{"formula": "aqueous reaction HF + H14Si9 (SMILES [SiH2]1[SiH]2[SiH2][SiH]3[SiH2][SiH]1[SiH2][SiH]3[SiH2]2) → H15FSi9 (SMILES F[SiH]1[SiH2][SiH]2[SiH2][SiH]([SiH3])[SiH2][SiH]1[SiH2]2)", "case": "1 M undissociated species in pure water, implicit solvent only", "xc": "ωB97M-V/C-PCM//B3LYP-D4", "remark": "checked against only a few measurements", "ΔG_rxn at 25 °C [kJ mol⁻¹]": -68.0}
{"formula": "process HF + SiH(SiH3)2(SiH2OH) → SiH2F(OH) + SiH2(SiH3)2 in the aqueous phase", "case": "1 M undissociated species in pure water, implicit solvent only", "xc": "r2SCAN-D4/SMD//B3LYP-D4", "remark": "checked against only a few measurements; the continuum hydrates HF too weakly", "ΔG_rxn at 25 °C [kJ mol⁻¹]": -137.2}
{"formula": "process CH3C(O)OOH + Ge(OH)(GeH3)3 → CH3COOH + Ge(OH)(GeH3)2(OGeH3) in the aqueous phase", "case": "1 M undissociated species in pure water, implicit solvent only", "xc": "PBE0-D3(BJ)/SMD//B3LYP-D4", "remark": "checked against only a few measurements", "ΔG_rxn at 25 °C [kJ mol⁻¹]": -347.2}
{"formula": "process H2O2 + SiH(OH)(GeH3)2 → H2O + Si(OH)2(GeH3)2 in the aqueous phase", "case": "1 M undissociated species in pure water, implicit solvent only", "xc": "ωB97M-V/SMD//B3LYP-D4", "remark": "checked against only a few measurements", "ΔG_rxn at 25 °C [kJ mol⁻¹]": -433.7, "Eel(products) − Eel(reactants) [kJ mol⁻¹]": -449.9}
{"formula": "process H2O + SiH(OH)(PH2)(SiH3) → Si(OH)2(PH2)(SiH3) + H2 in the aqueous phase", "case": "1 M undissociated species in pure water, implicit solvent only", "xc": "ωB97M-V/SMD//B3LYP-D4", "remark": "checked against only a few measurements", "ΔG_rxn at 25 °C [kJ mol⁻¹]": -79.2, "Eel(products) − Eel(reactants) [kJ mol⁻¹]": -67.0}
{"formula": "process S(O)2(OH)(OOH) + GeH2(SiH3)2 → H2SO4 + GeH2(SiH3)(OSiH3) in the aqueous phase", "case": "1 M undissociated species in pure water, implicit solvent only", "xc": "PBE0-D3(BJ)/SMD//B3LYP-D4", "remark": "checked against only a few measurements", "ΔG_rxn at 25 °C [kJ mol⁻¹]": -419.1}
{"formula": "process CH3C(O)OOH + SiH(OH)(AsH2)(SiH3) → CH3COOH + Si(OH)2(AsH2)(SiH3) in the aqueous phase", "case": "1 M undissociated species in pure water, implicit solvent only", "xc": "ωB97M-V/SMD//B3LYP-D4", "remark": "checked against only a few measurements", "ΔG_rxn at 25 °C [kJ mol⁻¹]": -439.5, "Eel(products) − Eel(reactants) [kJ mol⁻¹]": -447.8}
{"formula": "process HF + SiH3(GeH3) → GeH3F + SiH4 in the aqueous phase", "case": "1 M undissociated species in pure water, implicit solvent only", "xc": "LC-ωPBE-D3(BJ)/SMD//B3LYP-D4", "remark": "checked against only a few measurements; the continuum hydrates HF too weakly", "ΔG_rxn at 25 °C [kJ mol⁻¹]": -34.5}
{"formula": "process HF + GeHF(GeH3)2 → GeF2(GeH3)2 + H2 in the aqueous phase", "case": "1 M undissociated species in pure water, implicit solvent only", "xc": "r2SCAN-D4/SMD//B3LYP-D4", "remark": "checked against only a few measurements; the continuum hydrates HF too weakly", "ΔG_rxn at 25 °C [kJ mol⁻¹]": -53.8}
{"formula": "aqueous reaction SiF3(Si(SiH3)3) + H2O2 → SiF3(OSi(SiH3)3) + H2O", "case": "1 M undissociated species in pure water, implicit solvent only", "xc": "ωB97M-V/SMD//B3LYP-D4", "remark": "checked against only a few measurements", "ΔG_rxn at 25 °C [kJ mol⁻¹]": -496.9, "Eel(products) − Eel(reactants) [kJ mol⁻¹]": -511.3}
{"formula": "process HF + Si(OSiH3)3(NHSiH3) → SiF(OSiH3)3 + SiH3(NH2) in the aqueous phase", "case": "1 M undissociated species in pure water, implicit solvent only", "xc": "DLPNO-CCSD(T)/CBS//B3LYP-D4 plus ωB97M-V/SMD solvation", "remark": "checked against only a few measurements; the continuum hydrates HF too weakly", "ΔG_rxn at 25 °C [kJ mol⁻¹]": -68.1}
{"formula": "aqueous reaction CH3COOH + Zn(OH)(OZn(OH)(H2O)2)(H2O)2 → Zn(OH)(OC(O)(CH3))(H2O)2 + Zn(OH)2(H2O)2", "case": "1 M undissociated species in pure water, implicit solvent only", "xc": "PBE0-D3(BJ)/SMD//B3LYP-D4", "remark": "checked against only a few measurements", "ΔG_rxn at 25 °C [kJ mol⁻¹]": 16.8}
{"formula": "the aqueous reaction HCl + Si2H6 → SiH3Cl + SiH4", "case": "undissociated molecules at 1 mol/L in pure water, no explicit solvent", "xc": "ωB97M-V/C-PCM//B3LYP-D4", "remark": "checked against only a few measurements", "ΔG_rxn at 25 °C [kJ mol⁻¹]": -87.4}
{"formula": "process CH3C(O)OOH + SiH(OSiH3)3 → CH3COOH + Si(OH)(OSiH3)3 in the aqueous phase", "case": "1 M undissociated species in pure water, implicit solvent only", "xc": "ωB97M-V/C-PCM//B3LYP-D4", "remark": "checked against only a few measurements", "ΔG_rxn at 25 °C [kJ mol⁻¹]": -442.2}
{"formula": "reaction of W(O)2(OH)(OW(O)2(OH)) with CH3COOH in water to give W(O)2(OH)(OC(O)(CH3)) and W(O)2(OH)2", "case": "1 M undissociated species in pure water, implicit solvent only", "xc": "LC-ωPBE-D3(BJ)/SMD//B3LYP-D4", "remark": "checked against only a few measurements", "ΔG_rxn at 25 °C [kJ mol⁻¹]": 36.2}
{"formula": "the aqueous reaction HF + SiF3(CH2SiH3) → SiH3(CH3) + SiF4", "case": "undissociated molecules at 1 mol/L in pure water, no explicit solvent", "xc": "PBE0-D3(BJ)/SMD//B3LYP-D4", "remark": "checked against only a few measurements; the continuum hydrates HF too weakly", "ΔG_rxn at 25 °C [kJ mol⁻¹]": -87.0}
{"formula": "process CH3C(O)OOH + SiH(GeH3)2(SiH3) → CH3COOH + SiH(GeH3)(SiH3)(OGeH3) in the aqueous phase", "case": "1 M undissociated species in pure water, implicit solvent only", "xc": "r2SCAN-D4/SMD//B3LYP-D4", "remark": "checked against only a few measurements", "ΔG_rxn at 25 °C [kJ mol⁻¹]": -389.6}
{"formula": "transformation of Si(NH2)3(OSiH3) + H3PO4 into Si(NH2)3(OP(O)(OH)2) + SiH3(OH) with H2O as the solvent", "case": "1 M undissociated species in pure water, implicit solvent only", "xc": "DLPNO-CCSD(T)/CBS//B3LYP-D4 plus ωB97M-V/SMD solvation", "remark": "checked against only a few measurements", "ΔG_rxn at 25 °C [kJ mol⁻¹]": -26.2}
{"formula": "process CH3C(O)OOH + GeH(GeH3)3 → CH3COOH + Ge(OH)(GeH3)3 in the aqueous phase", "case": "1 M undissociated species in pure water, implicit solvent only", "xc": "LC-ωPBE-D3(BJ)/SMD//B3LYP-D4", "remark": "checked against only a few measurements", "ΔG_rxn at 25 °C [kJ mol⁻¹]": -352.5}
{"formula": "process HF + SiH(OH)(NH2)(SiH3) → SiF(OH)(NH2)(SiH3) + H2 in the aqueous phase", "case": "1 M undissociated species in pure water, implicit solvent only", "xc": "ωB97M-V/C-PCM//B3LYP-D4", "remark": "checked against only a few measurements", "ΔG_rxn at 25 °C [kJ mol⁻¹]": -130.3}
{"formula": "the aqueous reaction HCl + Sn(OH)2(CH3)(OSn(OH)2(CH3)) → SnCl(OH)2(CH3) + Sn(OH)3(CH3)", "case": "undissociated molecules at 1 mol/L in pure water, no explicit solvent", "xc": "ωB97M-V/C-PCM//B3LYP-D4", "remark": "checked against only a few measurements", "ΔG_rxn at 25 °C [kJ mol⁻¹]": -67.1}
{"formula": "process SiH3F + H2O → HF + SiH3(OH) in the aqueous phase", "case": "1 M undissociated species in pure water, implicit solvent only", "xc": "DLPNO-CCSD(T)/CBS//B3LYP-D4 plus ωB97M-V/SMD solvation", "remark": "checked against only a few measurements; the continuum hydrates HF too weakly", "ΔG_rxn at 25 °C [kJ mol⁻¹]": 32.7}
{"formula": "process HF + SiCl(OH)2(NHSiH3) → SiH3(NH2) + SiFCl(OH)2 in the aqueous phase", "case": "1 M undissociated species in pure water, implicit solvent only", "xc": "ωB97M-V/C-PCM//B3LYP-D4", "remark": "checked against only a few measurements", "ΔG_rxn at 25 °C [kJ mol⁻¹]": -62.5}
{"formula": "formation of Ga(OH)3(H2O) and Sn(OH)4 from H2O and Sn(OH)3(OGa(OH)2(H2O)) in an aqueous medium", "case": "1 M undissociated species in pure water, implicit solvent only", "xc": "ωB97M-V/C-PCM//B3LYP-D4", "remark": "checked against only a few measurements", "ΔG_rxn at 25 °C [kJ mol⁻¹]": 2.8}